Crystal & Case & Theory & Wiberg bond order of the Sb–F bond & Sb–OH Wiberg bond index \\
\hline
aqueous [SbF2(OH)2]⁻ & seesaw, singlet & ωB97M-V/SMD//B3LYP-D4 with no outer waters & 0.39 & 0.66 \\